DFT results

When a neutral gallium vacancy (V_Ga) (site 3 of 3) in Al4Ga3InSe8 (space group P3m1) (relative to the pure elements, supercell of 48 atoms) is calculated with MACE-MPA-0 (machine-learned potential) (remark: doubtful: it includes the strain energy of another functional's geometry), the formation energy is 1.30 eV.